Calculated properties

[LDA] HfZrS2Se2 (space group #8), 2D sheet, 1 layer: conduction band minimum below the vacuum level = 5.47 eV
[LDA] In2Al3As4Sb (space group #160), (11-20)-oriented surface, 6.3 Å film: conduction band minimum below the vacuum level = 4.90 eV
[revPBE] MgGeBr6, substitutional tin on the germanium site in a sheet, 1 in 4: conduction band minimum below the vacuum level = 5.67 eV
[PBEsol+D3] γ-LiAlO2, (001)-oriented surface, 6.3 Å film: conduction band minimum below the vacuum level = 2.54 eV
[PBE+D3(BJ)] AlOCl (space group #59), 2D sheet, 1 layer: conduction band minimum below the vacuum level = 1.94 eV
[PBE] 1T-PtSe2, 2D sheet, 1 layer: conduction band minimum below the vacuum level = 4.32 eV
[LDA] ordered Ge0.8Si0.2 (space group #12), (001)-oriented surface, 16.5 Å film, hydrogen-capped: conduction band minimum below the vacuum level = 3.86 eV
[PBEsol] AgCuI2 (space group #156), (11-20)-oriented surface, 10.8 Å film: conduction band minimum below the vacuum level = 3.63 eV
[PBEsol] HfO2 (space group Pca21), (100) surface, 7.8 Å film: conduction band minimum below the vacuum level = 3.28 eV [observed: HfO2 (phase not stated): electron affinity 2.5 eV]
[PBEsol] fluorite-type BaCl2, (111)-oriented surface, 4.3 Å film: conduction band minimum below the vacuum level = 1.82 eV
[vdW-DF-cx] GeBiSbTe4 (space group #160), 2D sheet, 2 layers (remark: doubtful): conduction band minimum below the vacuum level = 5.20 eV
[PBEsol] ordered Ge0.5Si0.5O2 (space group #12), (100)-oriented surface, 13.1 Å film: conduction band minimum below the vacuum level = 6.01 eV
[PBE] BaSrCuO2Br (space group R3m), (11-20) surface, 4.1 Å film: conduction band minimum below the vacuum level = 1.58 eV
[LDA] BiSbSe3 (space group #160), 2D sheet, 2 layers: conduction band minimum below the vacuum level = 5.08 eV
[PBEsol] Pt3SSe5, 2D sheet (remark: doubtful): conduction band minimum below the vacuum level = 4.45 eV
[PBE] SrI2 (space group #62), (100)-oriented surface, 18.9 Å film: conduction band minimum below the vacuum level = 2.42 eV
[LDA] Bi2Sb4Se6Te3, substitutional sulfur on the selenium site (next to 3 Sb) in a sheet, 1 in 12 (remark: doubtful): conduction band minimum below the vacuum level = 5.21 eV
[PBEsol] ordered In0.4Ga0.6As (space group #5), (100)-oriented surface, 18.5 Å film: conduction band minimum below the vacuum level = 3.92 eV
[HSE06@PBE] GeSi2 (space group Imm2), (100) surface, 7.8 Å film, hydrogen-capped: conduction band minimum below the vacuum level = 3.11 eV
[r2SCAN] ordered Si0.5Ge0.25Sn0.25 (space group #160), (11-20)-oriented surface, 4.1 Å film, hydrogen-capped: conduction band minimum below the vacuum level = 2.92 eV
[r2SCAN] Y2ScInN4 (space group #119), (100)-oriented surface, 4.8 Å film: conduction band minimum below the vacuum level = 2.09 eV
[PBEsol] ordered InP0.8Sb0.2 (space group #160), (11-20)-oriented surface, 6.4 Å film: conduction band minimum below the vacuum level = 4.62 eV
[LDA] hexagonal CdTe, (10-10)-oriented surface, 4.0 Å film: conduction band minimum below the vacuum level = 3.90 eV [observed: CdTe (cubic, F-43m): electron affinity 4.28 eV]
[HSE03] GaS, As substituting for S in a sheet, under +1.2% of biaxial strain in its plane, 5.56% As (remark: doubtful): conduction band minimum below the vacuum level = 5.61 eV
[PBE+D3(BJ)] Al4C2Si, thin film exposing the (11-20) face, about 7 Å thick (on the ordered crystal's own axes), with Ge for the outermost Si: conduction band minimum below the vacuum level = 3.90 eV
[AM05] TiSnO4 (space group #119), (100)-oriented surface, 5.8 Å film: conduction band minimum below the vacuum level = 4.23 eV
[r2SCAN] ordered In0.5Ga0.5Se (space group #156), 2D sheet, 1 layer (remark: doubtful): conduction band minimum below the vacuum level = 4.07 eV
[PBE] MgSiN2, thin film exposing the (110) face, about 10 Å thick (on the ordered crystal's own axes), with Hg for the outermost Mg: conduction band minimum below the vacuum level = 3.41 eV
[RPBE] ordered Cd0.8Hg0.2Te (space group #82), (100)-oriented surface, 15.4 Å film: conduction band minimum below the vacuum level = 4.03 eV
[PBEsol] ordered In0.75Ga0.25P (space group #8), (010)-oriented surface, 10.2 Å film: conduction band minimum below the vacuum level = 3.91 eV
[PBE+D3(BJ)] As2Se3 (space group #14), 2D sheet, 3 layers: conduction band minimum below the vacuum level = 4.01 eV
[rev-vdW-DF2] ordered W0.5Mo0.5O3 (space group #6), 2D sheet, 2 layers (remark: doubtful): conduction band minimum below the vacuum level = 8.37 eV